First-principles data

gallium nitride (GaN), beryllium in an interstitial position next to a cadmium-for-gallium substitution (Be_i–Cd_Ga), charge +1, atom: N with 1 Be at 1.60 Å, 3 Ga at 1.98 Å and 1 Cd at 2.30 Å, 1.6 Å from the defect by HSE06 ΔSCF on r²SCAN geometries (remark: such values missed their lab check) -> core-level N 1s binding-energy shift (relative to the perfect crystal) 0.64 eV